{"formula": "HoMnGe", "sg": "Pnma", "xc": "r2SCAN", "remark": "4f moments left out", "net magnetization [Bohr magnetons per atom]": 0.00}